formula  symmetry  case  expt.  functional  surface formation energy [J m-2]
(101̄1)-oriented trigonal Tl₂SnAs₂S₆ surface  P3̄  outermost layer S, subsurface Tl  -  r2SCAN+rVV10  0.42
(010)-oriented orthorhombic CsFe₂Se₃ surface  Cmcm  outermost layer Cs, subsurface Se  -  r2SCAN+rVV10  0.23
(110)-oriented cubic TmNi₄Au surface  F4̄3m  outermost layer a half-occupied layer of Ni, subsurface TmNi₂Au  -  r2SCAN meta-GGA  2.00
(0001)-oriented rhombohedral elemental bismuth surface  -  outermost layer Bi, subsurface Bi  Bi (phase not stated): mean surface energy 0.55 J/m² (523 K, approximate value)  r2SCAN+rVV10  0.31
(201)-oriented monoclinic Ca₅MnO₆ surface  C2/m  outermost layer a half-occupied layer of Mn, subsurface O  -  r2SCAN+U  0.97
Rb2NbF6  P-3m1  (10-10) surface, ending in RbF over 2 F  -  r2SCAN meta-GGA  0.23
(103)-oriented orthorhombic ErIrGe₂ surface  Immm  outermost layer ErGe₂, subsurface 2 Ge  -  r2SCAN meta-GGA  1.20
(010)-oriented orthorhombic Sc₇Te surface  Cmcm  outermost layer 2 Sc, subsurface Sc  -  r2SCAN meta-GGA  1.17
orthorhombic MoN (molybdenum mononitride)  Pnma  (100) face, outermost layer N, subsurface 2 Mo  -  r2SCAN meta-GGA  2.81
Ag3(NO3)2(N3)  Cmc21  (110) surface, ending in Ag over O  -  r2SCAN meta-GGA  0.21
(110)-oriented zinc-blende aluminum monophosphide surface  -  outermost layer AlP, subsurface AlP  -  r2SCAN meta-GGA  1.04
Sr2CoGe2O7  P-421m  (100) surface, ending in O over Sr  -  r2SCAN+U  1.17
(101̄0)-oriented hexagonal triberyllium dinitride surface  -  outermost layer Be₂N, subsurface Be₂N₂  -  r2SCAN meta-GGA  1.61
(010)-oriented monoclinic Cu₂TiTe₃ surface  C2/m  outermost layer Cu₂TiTe₃, subsurface Cu₂TiTe₃  -  r2SCAN meta-GGA  0.44
(001)-oriented CaFe2O4-type BaGd₂O₄ surface  -  outermost layer O, subsurface O and Ba  -  r2SCAN meta-GGA  0.87
monoclinic Sr₂B₂O₅ (distrontium diborate)  P2₁/c  (100) face, outermost layer O, subsurface Sr and O  -  r2SCAN meta-GGA  0.64
Zn(N3)2  P21/c  (010) surface, ending in N over N  -  r2SCAN+rVV10  0.19
(110)-oriented half-Heusler ThNiSn surface  -  outermost layer ThNiSn, subsurface ThNiSn  -  r2SCAN meta-GGA  1.47
FeGe2  I4/mcm  (100) surface, ending in Ge over Fe  -  r2SCAN meta-GGA  1.35
(010)-oriented orthorhombic CeNiGe₂ surface  Cmcm  outermost layer Ge, subsurface Ce  -  r2SCAN meta-GGA  1.42
Ir2Al9  P21/c  (010) surface, ending in Al over Al  -  r2SCAN meta-GGA  1.59
(010)-oriented orthorhombic Na₃VOS₃ surface  Cmc2₁  outermost layer Na₃S₃, subsurface VO  -  r2SCAN meta-GGA  0.18
(112̄2)-oriented trigonal CaTiTeO₆ surface  P312  outermost layer O, subsurface 2 O  -  r2SCAN meta-GGA  1.01
BaAl2Ge2  Pnma  (100) surface, ending in half a plane of Ba over Ge  -  r2SCAN meta-GGA  0.83